Computed values

Sr2SnTiO6 (Fm-3m); WC (remark: doubtful); hole mass (harmonic mean over directions): 1.117 m_e